RbNa$_7$Co$_2$O$_6$ (C2/m, monoclinic) was studied in r²SCAN+U, where its mean local plus induced spin moment per Co atom equals 3 Bohr magnetons. Ba$_3$Bi$_2$ThO$_9$ (P-3m1, trigonal) was studied in r²SCAN, where its σ$_{abs}$/V for a small spherical nanoparticle in water at λ = 400–700 nm equals 6.3 μm²/μm³ and its σ$_{abs}$/V for a small spherical nanoparticle in water at λ = 700–1350 nm equals 12 μm²/μm³. Within r²SCAN+U, Ca$_2$Fe$_2$O$_5$ (Ima2, orthorhombic) is found to have a hull distance of 0.0 meV/atom and a ρ of 4.04 g cm⁻³. Experiment gives Ca2Fe2O5 (orthorhombic, Pnma) a density of 4026 kg/m³, or 4.026 g/cm³ (X-ray density). Within r²SCAN+rVV10, Cs$_4$Hg$_3$Cl$_{10}$ (I4/mmm, tetragonal) is found to have a Cs 5p electron count per atom (filled states) of 6.0, a band center ε_5p − E$_{VBM}$ of occupied Cs states of -6.84 eV, a Hg 5d electron count per atom (filled states) of 10, a band center ε_5d − E$_{VBM}$ of occupied Hg states of -5.80 eV, a Cl 3p electron count per atom (filled states) of 5.7 and a band center ε_3p − E$_{VBM}$ of occupied Cl states of -1.94 eV. Within r²SCAN, CrAl$_7$ (Fm-3m, cubic) is found to have a real part of the relative permittivity at 633 nm of -24 and an Im(ε) at 633 nm of 44. Within r²SCAN+rVV10, AuInSe$_2$ (P-42$_1$m, tetragonal) is found to have a density of states effective mass for electrons of 1.4 m_0, an effective DOS N$_c$ (T = 300 K) of 4.3e+19 cm^-3, an energy distance from the lowest conduction band to the next of 0.57 eV, a m$_h$* of 1.1 m_0, a hole DOS mass m$_{dh}$ of 4.0 m_0 and an effective density of states at the valence band edge at room temperature of 2e+20 cm^-3. Within HSE06, CsPbF5 (Imma) is found to have a calculated minimum direct energy gap of 4.91 eV, a calculated energy gap including spin-orbit interaction of 4.89 eV and a calculated lowest direct energy gap with spin–orbit effects of 4.89 eV. Within r²SCAN+rVV10, rutile-type CaBr2 (P42/mnm) is found to have a nearest-neighbour bond length d(Ca–Br) of 2.88 angstrom.